DFT (PBEsol) gives AuCdF5 (space group #2) (-1.5% biaxial strain in the (001) plane) a volume of 16.3 Å³ per atom. DFT (PBEsol) predicts that Sn7S2Se2Te3 (space group #12) (-1.5% uniaxial strain along [100]) has an energy relative to the unstrained cell of 1.955 meV/atom and a uniaxial stress, positive in tension of -1.524 GPa. DFT (PBEsol) gives Cd5SnS3Te3 (space group #8) (on the lattice of SnGe5S3Te3) a density of states within about 0.4 eV of the Fermi level of 0.196 states/eV per atom. DFT (PBEsol) predicts that Ag2Hg7 (space group #162) has a calculated band gap of 0.00 eV. BLYP gives rhodium pernitride (RhN2) (space group #58) (+0.8% uniaxial strain along [010]) a calculated band gap of 0.00 eV. r2SCAN meta-GGA gives La4Mg3Ge (space group #123) (+1.5% biaxial strain in the (110) plane) a strain normal to the (110) plane of -0.817 %. HSE06+D3 gives C4H6N2S2Sn (space group Pmmn) a calculated band gap of 5.05 eV. DFT-LDA predicts that WN (space group P63mc) (+1.6% biaxial strain in the (0001) plane) has a density of states within about 0.4 eV of the Fermi level of 0.369 states/eV per atom. PET-OMat-S (machine-learned potential) predicts that Li5PO (space group #123) has a volume of 11.2 Å³ per atom. DFT (PBEsol) gives GePb11 (space group #157) a density of states within about 0.4 eV of the Fermi level of 0.408 states/eV per atom. OFR2 predicts that ScGeTaO6 (space group #102) has a volume of 11.0 Å³ per atom. revPBE0 predicts that C6H5ClN2O2 (space group Pc) (at 1.5 GPa) has a calculated band gap of 2.77 eV. Experimentally, unstrained K2TaCl6 (phase not stated) has a density of 3.017 g/cm³. r2SCAN meta-GGA gives potassium hexachlorotantalate(IV) (K2TaCl6) (space group #225) (+0.5% biaxial strain in the (110) plane) a density of 3.238 g/cm³, a mean distance to the nearest neighbour of 2.642 Å, a shortest distance from K to its first shell of neighbours of 3.478 Å, a longest distance from K to its first shell of neighbours of 3.508 Å and a strain normal to the (110) plane of -0.343 %. PET-OMat-S (machine-learned potential) gives AlMn3Ti2 (space group #65) (remark: without LO-TO splitting) a highest zone-center phonon of 371 cm⁻¹. r²SCAN+D3(BJ) predicts that 2H-VS2 (space group P63/mmc) has a density of 3.653 g/cm³, a mean distance to the nearest neighbour of 2.351 Å, a lattice constant a of 3.168 Å, a lattice constant c of 12.04 Å and a shortest distance from V to another atom of 2.351 Å. evGW0@r²SCAN predicts that Ga2MgSiAs4 (space group #5) has a calculated band gap of 1.42 eV.